polar orthorhombic (Pca21) ZrO2 with N on 1.56% of the anion sites and F on 1.56% of the anion sites (cell and ions relaxed to zero stress, Zr$_{32}$O$_{62}$NF cell, single-domain state, 1 along the long axis, 3 along P measured from the fluorite phase) was studied in r2SCAN+rVV10 (remark: not checked against measurements), where its elastic stiffness constant C$_{11}$ equals 378 GPa, its elastic stiffness constant C$_{22}$ equals 388 GPa, its elastic stiffness constant C$_{33}$ equals 380 GPa, its elastic stiffness constant C$_{23}$ equals 128 GPa, its elastic stiffness constant C$_{13}$ equals 111 GPa and its elastic stiffness constant C$_{12}$ equals 147 GPa.